First-principles data

NiAl in Pnma (on the lattice of NiSi) was studied in PBEsol, where its density of states within about 0.2 eV of the Fermi level equals 0.469 states/eV per atom.